First-principles data

Formula	Space group	Case	measured	Functional	Calculated bandgap energy [eV]
Ni₅Ge	Cmmm, No. 65	(0 1 0)-oriented surface, 20.7 Å thick film	-	HISS	0.00
SrZnSb₂	Pnma, No. 62	-	-	DFT-HSE06	0.00
TiSe	P-6m2, No. 187	(11-20)-oriented surface, 11.8 Å thick film	-	DFT-r2SCAN	0.00
Ta₂Ir₂AlSb	I-42d, No. 122	(1 1 0)-oriented surface, 8.6 Å thick film	-	r2SCAN+D3(BJ)-ATM	0.00
AlInN2	Cmmm	-	Al0.5In0.5N (alloy, wurtzite, P63mc): optical gap = 2.56 eV (film, sputtered on sapphire, degenerate n-type 10^20-10^21 cm-3, Burstein-Moss shifted)	M06-SX	2.86
Sc₃Te₂S₂	C2/m, No. 12	(1 1 0)-oriented surface, 10.7 Å thick film	-	DFT-PBEsol	0.00
AsPTe3	C2/m	-	-	HSE06+D3(BJ)	0.28
TaSn₂	P6₂22, No. 180	(0001)-oriented surface, 4.9 Å thick film	-	optPBE-vdW	0.00
La2SbTe3	P4/nmm	-	-	r2SCAN+SOC	0.00
ordered Hf₂.₅Ti₁.₅Ru	P1, No. 1	-	-	DFT-HSE06	0.00
Sc5CN4	I4/m	(001) surface, 9.0 Å film	-	HISS	0.00
Ti₂Sn₃Se₁₀	C2/m, No. 12	sheet, number of layers: 1	-	rVV10	0.00
Pt₃TeS₂Se₃	Cm, No. 8	sheet, number of layers: 3	-	HSE06+D3(BJ)	0.70
MgIn₂SnO₆	R3, No. 146	-	-	DFT-HSE06	3.50
La₄Ag₃Cu	P4/mmm, No. 123	(1 1 0)-oriented surface, 7.8 Å thick film	-	HSE03	0.00
CaLaRh4In2	P-6m2	(11-20) surface, 9.1 Å film	-	DFT-HSE06	0.00